DFT results

MEAM (force field) gives monoclinic Mn2Fe5Co3 (#10) a Hill shear modulus of 63.63 GPa, an isotropic Young's modulus in the Voigt–Reuss–Hill (VRH) scheme of 172.0 GPa, a Voigt-Reuss-Hill Poisson ratio ν_VRH of 0.351, a longitudinal wave speed c_L in a polycrystal of 5.888 km s⁻¹, an isotropic aggregate V_S of 2.818 km s⁻¹ and an elastic Debye temperature θ_D of 415.3 K.